With r2SCAN, we obtain for an In atom (bonded to 5 O; 3.17 Å from the defect) at an O vacancy (charge 0; the missing O was bonded to 2 In, 1 Ga and 1 Zn; nearest metals In at 2.0 Å, In at 2.1 Å, Ga at 2.4 Å, Zn at 2.4 Å and In at 3.2 Å) in amorphous form of InGaZnO<sub>4</sub> (remark: not checked against measurements; a learned potential made the glass; with the core hole its sign may differ) an initial-state In 1s core-level binding energy shift relative to the In average in the defect-free film of -0.25 eV and a ΔE<sub>B</sub>(In 1s, initial state) with respect to the same site in the defect-free cell of 0.03 eV.